| formula | space group | system | functional | result | observed |
|---|---|---|---|---|---|
| Sn3PbO8 | Pm | - | DFT (r2SCAN) | density 7.938 g/cm³; mean distance to the nearest neighbour 2.111 Å; lattice constant a 5.431 Å; lattice constant b 3.365 Å; lattice constant c 7.914 Å; β of the conventional cell 90.15 ° | - |
| La2Ni3P4 | P-4m2 | - | DFT (r2SCAN) | density 6.397 g/cm³; mean distance to the nearest neighbour 2.450 Å; lattice constant a 4.032 Å; lattice constant c 9.226 Å; mean distance from the La site to its 15 nearest neighbours 3.109 Å | - |
| Ag5Li | Pmmm | - | DFT (r2SCAN) | density 8.958 g/cm³; mean distance to the nearest neighbour 2.829 Å; lattice constant a 2.850 Å; lattice constant b 4.113 Å; lattice constant c 8.637 Å; mean distance from the Li site to its 12 nearest neighbours 2.860 Å | - |
| CoIr7 | Fm-3m | - | DFT (r2SCAN) | density 20.91 g/cm³; mean distance to the nearest neighbour 2.702 Å; lattice constant a 7.641 Å; mean distance from the Co site to its 12 nearest neighbours 2.702 Å | - |
| K6B2Sb3As | P1 | - | DFT (r2SCAN) | density 2.710 g/cm³; mean distance to the nearest neighbour 2.620 Å; lattice constant a 6.915 Å; lattice constant b 6.951 Å; lattice constant c 9.624 Å; mean distance from Sb to its nearest neighbour 2.083 Å | - |
| HfV2Mo3 | Cmmm | - | DFT-PBEsol | density 10.32 g/cm³; mean distance to the nearest neighbour 2.597 Å; lattice constant a 4.517 Å; lattice constant b 13.01 Å; lattice constant c 3.111 Å; mean distance from the Hf site to its 8 nearest neighbours 2.760 Å | - |
| SrFeN | P4/nmm | - | DFT (r2SCAN) | density 5.044 g/cm³; mean distance to the nearest neighbour 2.051 Å; lattice constant a 3.695 Å; lattice constant c 7.593 Å; mean distance from the Fe site to its first shell of neighbours 1.765 Å | - |
| indium monofluoride | I4/mmm | - | r2SCAN+rVV10 | density 4.895 g/cm³; mean distance to the nearest neighbour 2.272 Å; lattice constant a 3.497 Å; lattice constant c 14.85 Å; mean distance from the In site to its first shell of neighbours 2.272 Å | - |
| SnPtS2SeTe | Cm | - | r2SCAN+D3(BJ) | density 6.920 g/cm³; mean distance to the nearest neighbour 2.503 Å; mean distance from Pt to its 6 nearest neighbours 2.527 Å; mean distance from Sn to its 6 nearest neighbours 2.671 Å | - |
| NiAu2In | P4/mmm | - | DFT (r2SCAN) | density 14.34 g/cm³; mean distance to the nearest neighbour 2.851 Å; lattice constant a 4.043 Å; lattice constant c 4.021 Å; mean distance from the Ni site to its 12 nearest neighbours 2.854 Å | - |
| Rh2CdAu3Zn6 | I4mm | - | DFT (r2SCAN) | density 11.91 g/cm³; mean distance to the nearest neighbour 2.653 Å; lattice constant a 4.295 Å; lattice constant c 19.67 Å; mean distance from Au to its 14 nearest neighbours 2.921 Å; mean distance from Cd to its 14 nearest neighbours 2.950 Å | - |
| Ba3AlO | Pm-3m | - | DFT (r2SCAN) | density 4.621 g/cm³; mean distance to the nearest neighbour 2.960 Å; lattice constant a 5.468 Å; mean distance from the Al site to its 12 nearest neighbours 3.866 Å | - |
| Al4BP5 | R3m | - | DFT (r2SCAN) | density 2.409 g/cm³; mean distance to the nearest neighbour 2.250 Å; lattice constant a 3.752 Å; lattice constant c 46.41 Å; mean distance from the Al site to its 4 nearest neighbours 2.338 Å | - |
| Ba2LaO3F | P4/nmm | - | hybrid DFT (HSE06) | density 5.497 g/cm³; mean distance to the nearest neighbour 2.403 Å; lattice constant a 4.576 Å; lattice constant c 13.87 Å; mean distance from the La site to its 5 nearest neighbours 2.329 Å | - |
| YAgGa2Al | I-4m2 | - | DFT-PBEsol | density 6.516 g/cm³; mean distance to the nearest neighbour 2.611 Å; lattice constant a 4.097 Å; lattice constant c 11.03 Å; mean distance from the Y site to its 16 nearest neighbours 3.284 Å | - |
| ZrNbSn2Sb2 | P4mm | - | DFT (r2SCAN) | density 8.016 g/cm³; mean distance to the nearest neighbour 2.940 Å; lattice constant a 3.990 Å; lattice constant c 8.653 Å; mean distance from the Sn site to its 8 nearest neighbours 2.927 Å | - |
| RuPt | P4/mmm | - | DFT (r2SCAN) | density 17.13 g/cm³; mean distance to the nearest neighbour 2.716 Å; lattice constant a 2.716 Å; lattice constant c 3.892 Å; mean distance from the Ru site to its 12 nearest neighbours 2.728 Å | - |
| CsBe4As3 | P4/mmm | - | DFT (r2SCAN) | density 4.323 g/cm³; mean distance to the nearest neighbour 2.456 Å; lattice constant a 3.812 Å; lattice constant c 10.41 Å; mean distance from the Be site to its 9 nearest neighbours 2.560 Å | - |
| cubic zirconia | Fm-3m | - | DFT (r2SCAN) | density 6.209 g/cm³; mean distance to the nearest neighbour 2.204 Å; lattice constant a 5.089 Å; mean distance from the Zr site to its 8 nearest neighbours 2.204 Å | density = 6.09 g/cm³ (cubic, theoretical (fully dense)), a = 5.1 Å (cubic, CaO-stabilized, rounded value) |
| L12 NbCo3 | Pm-3m | - | DFT (r2SCAN) | density 9.586 g/cm³; mean distance to the nearest neighbour 2.547 Å; lattice constant a 3.602 Å; mean distance from the Co site to its 12 nearest neighbours 2.547 Å | - |
| ScB4N5 | I-4m2 | - | DFT (r2SCAN) | density 3.649 g/cm³; mean distance to the nearest neighbour 1.639 Å; lattice constant a 2.679 Å; lattice constant c 20.06 Å; mean distance from the Sc site to its 4 nearest neighbours 2.007 Å | - |
| cesium nitrite | C2 | - | DFT-PBEsol | density 3.057 g/cm³; mean distance to the nearest neighbour 1.717 Å; lattice constant a 7.969 Å; lattice constant b 5.170 Å; lattice constant c 5.046 Å; β of the conventional cell 110.8 ° | CsNO2 (cubic, Pm-3m): density = 3.5 g/cm³ |
| tetragonal lead titanate | P4mm | +1% axial strain in the [100] direction | DFT (r2SCAN) | density 7.632 g/cm³; mean distance to the nearest neighbour 1.985 Å; longest distance from O to its first shell of neighbours 1.988 Å; mean transverse strain -0.706 % | unstrained PbTiO3 (P4mm): density = 7.9 g/cm³ (single crystal) |
| ZrPdAuAl | Imm2 | - | DFT (r2SCAN) | density 10.12 g/cm³; mean distance to the nearest neighbour 2.815 Å; mean distance from Au to its 8 nearest neighbours 2.822 Å; mean distance from Pd to its 8 nearest neighbours 2.822 Å | - |
| Ru2AlGa | P4/mmm | - | DFT (r2SCAN) | density 9.289 g/cm³; mean distance to the nearest neighbour 2.589 Å; lattice constant a 4.220 Å; lattice constant c 3.000 Å; mean distance from the Ru site to its 8 nearest neighbours 2.589 Å | - |
| CuAuZnSnSe4 | I-4 | - | DFT (r2SCAN) | density 6.448 g/cm³; mean distance to the nearest neighbour 2.469 Å; lattice constant a 5.809 Å; lattice constant c 11.61 Å; mean distance from the Sn site to its 4 nearest neighbours 2.594 Å | - |
| InAl | C2/m | - | DFT-PBEsol | density 5.555 g/cm³; mean distance to the nearest neighbour 3.064 Å; lattice constant a 5.225 Å; lattice constant b 3.203 Å; lattice constant c 5.270 Å; β of the conventional cell 106.0 ° | - |
| Li2ZnScInSe4S | Cm | - | DFT (r2SCAN) | density 3.929 g/cm³; mean distance to the nearest neighbour 2.459 Å; lattice constant a 21.42 Å; lattice constant b 4.118 Å; lattice constant c 5.845 Å; β of the conventional cell 105.8 ° | - |
| NaInS2 | P-3m1 | - | DFT (r2SCAN) | density 3.977 g/cm³; mean distance to the nearest neighbour 2.709 Å; lattice constant a 3.796 Å; lattice constant c 6.757 Å; mean distance from the In site to its 6 nearest neighbours 2.645 Å | - |
| KRbMg2Ag2Te4 | C222 | - | hybrid DFT (HSE06) | density 4.665 g/cm³; mean distance to the nearest neighbour 3.059 Å; lattice constant a 6.426 Å; lattice constant b 15.51 Å; lattice constant c 6.424 Å; mean distance from Rb to its 8 nearest neighbours 3.861 Å | - |
| Ga2Al2PSb2As | C2 | - | DFT (r2SCAN) | density 4.492 g/cm³; mean distance to the nearest neighbour 2.466 Å; lattice constant a 8.297 Å; lattice constant b 11.66 Å; lattice constant c 5.865 Å; β of the conventional cell 135.0 ° | - |
| RbKPo | I-4m2 | - | DFT (r2SCAN) | density 3.529 g/cm³; mean distance to the nearest neighbour 3.708 Å; mean distance from K to its 4 nearest neighbours 3.708 Å; mean distance from Rb to its 4 nearest neighbours 3.708 Å | - |